At the MACE-MPA-0 (machine-learned potential) level, Hf3Ta2Al3 (P63/mcm, hexagonal) shows a second-order elastic constant C44 of 60.96 GPa, a Voigt-Reuss-Hill Poisson ratio ν_VRH of 0.318, a polycrystalline longitudinal sound velocity of 4.442 km s⁻¹, a polycrystalline transverse sound velocity of 2.293 km s⁻¹ and a Debye characteristic temperature from elastic data of 288.2 K.
At the PET-MAD-S 1.6 (machine-learned potential) level, ordered Mo0.5W0.5S3 (P4mm, tetragonal) (remark: doubtful: it relaxed to a cell whose proportions differ from the given one's by over 8%) shows a second-order elastic constant C44 of 9.71 GPa, a Voigt-Reuss-Hill Poisson ratio ν_VRH of 0.274, a polycrystalline longitudinal sound velocity of 4.675 km s⁻¹, a polycrystalline transverse sound velocity of 2.610 km s⁻¹ and a Debye characteristic temperature from elastic data of 284.5 K.
According to EAM (force field), CoAl3 (P4/mmm, tetragonal) has a second-order elastic constant C44 of 47.00 GPa and a Voigt-Reuss-Hill Poisson ratio ν_VRH of 0.310.
At the PET-OMat-S+D3(BJ) (machine-learned potential) level, Hf2ZrSSe5 (P3m1, trigonal) shows a second-order elastic constant C44 of 16.90 GPa.